crystal & system & method & remark & 298 K enthalpy referenced to the isolated reactants [kJ mol⁻¹] \\
\hline
pre-reaction adduct in the vapor-phase ligand substitution ReCl5 + SiH3N(CH3)2 → Re(N(CH3)2)Cl4 + SiH3Cl & multiplicity = 3 & r2SCAN-D4//ωB97X-D3(BJ) & not checked against measurements; strong spin-orbit coupling is left out & -76.8 \\